## HgZn2S3 (C2)
DFT (PBEsol) results
electron effective mass: 0.19 m₀

## K2GeCl6 (I4/m)
N12 results
electron effective mass: 0.60 m₀

## NaGaSnS4 (I-4)
mBEEF results
electron effective mass: 0.51 m₀

## ScGaAlN3 (I4mm)
r2SCAN meta-GGA results
remark: doubtful
electron effective mass: 0.31 m₀

## Mg2Pb2SSe3 (P3m1)
mTASK results
electron effective mass: 0.80 m₀

## Rb3NaAuICl2 (Pm)
HSE06 hybrid DFT results
electron effective mass: 0.65 m₀

## PbGe2Si3N8 (R-3m)
GLLB-SC results
electron effective mass: 0.30 m₀

## BaPbF4 (P4/mmm)
DFT (PBEsol) results
electron effective mass: 0.52 m₀

## W3S5Se (P3m1)
r²SCAN+D3(BJ) results
electron effective mass: 0.43 m₀

## InSiS3 (C2/m)
HSE06+D3(BJ) results
electron effective mass: 0.54 m₀

## LiTaN2 (I-42d)
DFT (PBEsol) results
electron effective mass: 0.49 m₀

## AuGaS2 (I-42m)
DFT (PBEsol) results
electron effective mass: 1.13 m₀

## ordered Mg0.25Zn0.75Se0.5Te0.5 (P3m1)
r2SCAN meta-GGA results
electron effective mass: 0.14 m₀

## LiNbPtCd (F-43m)
WC results
electron effective mass: 0.24 m₀

## SrMgZn2F8 (Cmmm)
TASK results
electron effective mass: 0.61 m₀

## K2AlO2F (P-3m1)
HSE06 hybrid DFT results
electron effective mass: 0.44 m₀

## Cs3ClBr2 (P-3m1)
WC results
electron effective mass: 0.38 m₀

## RbLiTeO4 (I-4)
EV93 results
electron effective mass: 0.78 m₀

## SrZnGeS4 (I-4)
r2SCAN meta-GGA results
electron effective mass: 0.59 m₀

## Cd2GeO4 (C2/m)
rSCAN results
electron effective mass: 0.19 m₀
experiment: Cd2GeO4 (amorphous): electron mass = 0.33 m_e

## RbN3 (R-3m)
mBJ results
remark: doubtful
electron effective mass: 1.45 m₀

## Al7P4As3 (R3)
BEEF-vdW results
electron effective mass: 0.34 m₀

## NbIrSi (F-43m)
DFT (PBEsol) results
electron effective mass: 0.20 m₀

## CdAlInO4 (Imma)
DFT (PBEsol) results
electron effective mass: 0.22 m₀